Simulation summary

| compound | symmetry | experiment | method | result |
|---|---|---|---|---|
| Ga2 Ge1 Se6 | C2/c | - | hybrid DFT (HSE06) | theoretical Eg 2.4 eV |
| Mo1 Na1 O6 V1 | Cm | - | DFT (r2SCAN) | theoretical direct band gap 3.16 eV |
| Nd(NO3)3·6H2O | P-1 | formation enthalpy = -728.39 kcal/mol for Nd(NO3)3(H2O)6 (298 K) | r²SCAN+rVV10 | E_form -1.1 eV atom⁻¹ |
| NaHoSe2 | R-3m | - | r²SCAN+rVV10 | energy separation between the two highest valence bands 0.00 eV |
| Co1 In2 La1 | Cmcm | - | DFT (r2SCAN) | volume per atom 22 Å^3/atom |
| V6MoCr | Cmmm | - | DFT (r2SCAN) | 3d-projected electron count per V site in the occupied bands 4.0; band center ε_3d − EF of occupied V states -1.43 eV; 4d-projected electron count per Mo site in the occupied bands 5.5; band center ε_4d − EF of occupied Mo states -2.20 eV; 3d-projected electron count per Cr site in the occupied bands 5.2; band center ε_3d − EF of occupied Cr states -1.74 eV |
| Ge4 Ir1 La2 Pd3 | P-4m2 | - | DFT (r2SCAN) | 5d-projected electron count per La site in the occupied bands 2.1; band center ε_5d − EF of occupied La states -2.67 eV; 4f-projected electron count per La site in the occupied bands 0.2; band center ε_4f − EF of occupied La states -2.06 eV; 5d-projected electron count per Ir site in the occupied bands 8.0; band center ε_5d − EF of occupied Ir states -2.93 eV |
| Fr2RbInF6 | Fm-3m | - | hybrid DFT (HSE06) | theoretical Eg 7.3 eV |
| Li2YInBr6 | R3 | - | r²SCAN+rVV10 | mean Bader charge on lithium atoms 0.92 e; mean Bader charge on yttrium atoms 2.09 e; mean Bader charge on indium atoms 0.76 e; mean Bader charge on bromine atoms -0.78 e |
| B6 Co12 Hf1 | R-3m | - | DFT (r2SCAN) | mean Bader charge on hafnium atoms 1.91 e; mean Bader charge on cobalt atoms 0.02 e; mean Bader charge on boron atoms -0.36 e |
| NaYNiH6 | F-43m | - | DFT (r2SCAN) | average Bader volume of Na 7.8 Å3; average Bader volume of Y 14.6 Å3; average Bader volume of Ni 11.0 Å3; average Bader volume of H 7.6 Å3 |
| Na2AuTeI6 | P1 | - | r²SCAN+rVV10 shifted to the HSE06 gap | index of refraction at 57° to the a-axis for a wavelength of 589 nm 1.83; RI at 589 nm (vibration direction 26° from b) 3.58; refractive index (589 nm, 43° from c) 3.79 |
| C14H20N6NiS4 | P-1 | - | r²SCAN + SOC | valence-band spin-splitting energy 0.00 meV; spin-splitting parameter α of the valence band 0.00 eV Å; conduction band spin-splitting energy 0.00 meV; conduction-band spin-splitting coefficient α 0.00 eV Å |
| Ca1 Ir1 Mg3 | P21/m | - | DFT (r2SCAN) | DOS at the Fermi level 0.38 per eV per atom |
| As4 Ge1 Si1 Zn2 | I-4 | - | GW (G0W0 from r²SCAN) | theoretical Eg 1.5 eV |
| silver hexafluorophosphate | Fm-3m | - | hybrid DFT (HSE06) | theoretical Eg 5.5 eV |